First-principles data

With rev-vdW-DF2, we obtain for ordered Hf0.25Zr0.5Ti0.25Te2 (P2/m, No. 10) (under an applied pressure of 4 GPa) a D(E) averaged from about 0.4 eV below to about 0.4 eV above EF of 0.376 states/eV per atom.

With DFT (r2SCAN), we obtain for LaY3Hf4O14 (R-3m) (-1.5% biaxial strain in the (0001) plane) a direction-averaged in-plane stress σip (positive for tension) of -5.732 GPa.

With DFT (r2SCAN), we obtain for Pd9Ni2Au (P4/mmm, No. 123) a D(E) averaged from about 0.4 eV below to about 0.4 eV above EF of 1.179 states/eV per atom, a spin polarization near the Fermi level of -48.59 % and a largest local spin magnetic moment μ_spin of 1.050 μ_B.

Calculations on PoPBr (P3m1) with r²SCAN+D3(BJ) yield a Debye temperature from elastic constants of 201.3 K.

Calculations on TiW2NiSi4 (Pm, No. 6) (+2.4% strain along [010], no Poisson relaxation) with DFT (r2SCAN) yield a D(E) averaged from about 0.2 eV below to about 0.2 eV above EF of 0.623 states/eV per atom.

With DFT (LDA), we obtain for Mn3Cr3Ge2 (R32, No. 155) (remark: doubtful: it includes the strain energy of another functional's geometry) an enthalpy of formation of -0.13 eV per atom.

Calculations on NbRu5C4 (P4/mmm) with DFT (LDA) (remark: doubtful) yield a D(E) averaged from about 0.2 eV below to about 0.2 eV above EF of 0.619 states/eV per atom.

Calculations on ordered In0.125Ga0.875Te0.25Se0.75 (P3m1, No. 156) (biaxial ε∥ = +1.6%, (0001) plane) with rev-vdW-DF2 yield a strain energy per atom of 3.633 meV/atom and a direction-averaged in-plane stress σip (positive for tension) of 1.365 GPa.